ordered Si₀.₂₅Ge₀.₇₅ [R3m] by r2SCAN meta-GGA (remark: without LO-TO splitting) -> highest-frequency Γ mode without LO–TO splitting 405 1/cm